{"compound": "BaIr2", "space_group": "P6/mmm", "system": "(10-12) surface", "method": "DFT-PBE", "surface formation energy [J/m2]": 1.00}
{"compound": "hexagonal 4H-SiC with Al at a doping level of 10^17 cm⁻³ (growth conditions: 1500 °C, anion share 1)", "method": "HSE06 defect energies in mass action", "remark": "an upper limit", "log₁₀ of the concentration of compensating charges in cm⁻³": 12}
{"compound": "AcAuPb", "space_group": "F-43m", "system": "(110) surface", "method": "DFT (r2SCAN)", "vacuum work function [eV]": 3.49}
{"compound": "MoTcP", "space_group": "P-62m", "method": "DFT (r2SCAN)", "mean atomic volume [Å³ per atom]": 13.8}
{"compound": "CaPtAl4Si2", "space_group": "P-3m1", "method": "a learned potential, on a structure that the potential relaxed and DFT didn't", "MLIP-relaxed volume (no DFT relaxation) [Å³ per atom]": 19.51, "MLIP formation energy (MLIP-relaxed structure, no DFT relaxation) [eV/atom]": -0.534, "energy relative to competing phases from a machine-learning potential, on a geometry optimized with the potential but not with DFT [meV atom⁻¹]": 16}
{"compound": "CuPd (B2) at Pd richness 1", "method": "DFT-PBE", "spread in work function [meV]": 129, "mean surface stress [N/m]": 1.56}
{"compound": "CsRuAs", "space_group": "P4/nmm", "method": "DFT-PBE", "mean atomic volume [Å³ per atom]": 36.2}
{"compound": "V3SiN", "space_group": "Cmcm", "system": "(130) slab", "method": "RPBE", "N adsorption energy (RPBE) [eV]": -0.86}
{"compound": "Pd/Ir/Ru(0001) (ε = −1.5%, T = 25 °C, p = 10 Pa)", "method": "PBE", "remark": "counted from water less hydrogen", "energy of adsorbed oxygen [eV]": 1.79}
{"compound": "LaMgGa", "space_group": "P-62m", "method": "r²SCAN+rVV10", "formation energy from the elements [eV/atom]": -0.54}
{"compound": "RbNa5Be8O11", "space_group": "P-1", "method": "DFT (r2SCAN)", "donor level depth EC − ED (hydrogenic model) [meV]": 190.88, "hydrogenic donor radius [angstrom]": 5.0, "static relative permittivity εr screening a point charge": 8.5}
{"compound": "LiBiF6", "space_group": "R-3", "method": "r²SCAN+rVV10", "magnetization M [μ_B/atom]": 0.00}
{"compound": "α-Zn3P2", "system": "start: r²SCAN", "method": "GW (G0W0 from r²SCAN)", "calculated band gap [eV]": 1.21, "observed": "band gap = 1.5 eV (300 K, direct)"}
{"compound": "KCl3", "space_group": "P-3c1", "method": "DFT (r2SCAN)", "electronic contribution to the dielectric constant from r2SCAN": 3.26}
{"compound": "GaSe, doped with 10^16.92 cm⁻³ Cd, grown at 800 °C with anion share 1", "method": "r²SCAN", "log10 of the hole concentration in cm⁻³": 16.68, "log10 of the solubility limit in cm⁻³": 17.68, "supersaturation of the dopant [eV]": -0.230}
{"compound": "orthorhombic Mo2C", "method": "DFT (r2SCAN)", "formation energy from the elements [eV/atom]": -0.13, "observed": "formation enthalpy = -52.3 kJ/mol, or -0.181 eV/atom (orthorhombic, 298 K)"}